B diffusion along the Σ9 (221)[1-10] STGB in bcc Mo | RPBE (remark: the same calculation in r2SCAN missed its lab check) | energy of B in the substitutional position above its ground-state configuration there: 0.29 eV | energy of B in the interstitial position above its ground-state configuration there: 0.00 eV
amorphous oxide with a metal composition of In:Ga:Zn = 2:3:1, In atom (with a share of the trapped electrons; neighbours O at 2.12, 2.19, 2.23 and 2.45 Å; nearest metal In at 2.75 Å; 2.91 Å from the defect) at interstitial H (charge -1; as a hydroxyl; nearest metals Ga at 2.5 Å, In at 2.7 Å, Ga at 2.9 Å, In at 2.9 Å and Ga at 3.1 Å) | LAK on r2SCAN geometries (remark: such values missed their lab check, which had only other elements; a learned potential made the glass; metals trap two of the electrons, and in HSE06 such forms are almost never as stable as charge +1) | ¹¹⁵In quadrupole coupling C_Q (eQV_zz/h): -405 MHz | electric-field-gradient (EFG) asymmetry η: 0.42
a single Ga adatom on Au(100) | transition-state theory on PBEsol with r2SCAN+rVV10's prefactor (remark: the same calculation in r2SCAN+rVV10 missed its lab check on barriers) | hopping rate per path in the easiest direction at 25 °C: 75 s⁻¹ | hopping rate per path in the easiest direction at 100 °C: 11000 s⁻¹ | hopping rate per path in the easiest direction at 250 °C: 3.2e+06 s⁻¹ | hopping rate per path in the easiest direction at 400 °C: 7.3e+07 s⁻¹
(001) facet of monoclinic HfO<sub>2</sub> hydroxylated to 7.6 bridging OH sites per nm², band of the Mo-O stretch of O bonded to Hf and Mo (one mode per cell) at the reacting site before the step O-H* + O-MoO2Cl* → (O)2MoO2* + HCl (earlier: MoO2Cl2 binds at O-H and loses Cl as HCl), 1.1 nm² supercell | PBEsol | mean length of the bonds involved in the stretch: 1.755 Å